Computed values

With SevenNet-0 (machine-learned potential), we obtain for B2BaO6Yb (R-3) a softest optical mode frequency at q = 0 (negative if unstable) of 58.41 cm⁻¹.